DFT results

4-atom Ag cluster on the Pt(111) surface (lowest-energy 3D or upright configuration) was studied in r2SCAN+rVV10 (remark: the program warned about an electronic state), where its shortest Ag-Ag distance in the cluster equals 2.71 Å, its distance to the nearest surface Pt atom equals 2.71 Å, its Bader net charge on the supported cluster (positive = electron-deficient) equals 0.68 e, its net Hirshfeld spin moment of the cluster equals 0.0 μ_B and its cluster adhesion energy referenced to the unrelaxed gas-phase cluster in its supported shape (positive means bound) equals 7.75 eV.

Within r2SCAN, oxygen vacancy near the a-SiO₂/a-InGaZnO₄ interface (model 2) (5.4 Å into the amorphous SiO2 from interface 1, total charge 0, reaction: Si-Si + H2S → Si-SH + H-Si) (remark: one path at one site in one model; an end point may not be fully relaxed; more than one step, with one saddle converged; the path dips below its start; not checked against measurements) is found to have a forward activation energy of 2.03 eV.

Within r2SCAN+rVV10, the band of the rock of CH3 bonded to Ru and Si (mixed with the rock of CH3 bonded to Si; the highest in wavenumber of 3 such; one mode per cell) at the reacting site before the step Cl* + SiMe3* → SiMe3Cl (earlier: SiMe3Cl dissociates at its bond to Cl) on pristine Ru(0001) (in-plane cell area of 1.0 nm²) (remark: not checked against measurements) is found to have a surface-normal component of the infrared intensity per cell of 34 km/mol.

Within B2GP-PLYP-D3(BJ)//ωB97X-D3(BJ), gaseous RuS3 (name: ruthenium trisulfide) (remark: not checked against measurements; spin-contaminated) is found to have an IE_v of 9.66 eV and a vertical electron affinity EA_v of 2.19 eV.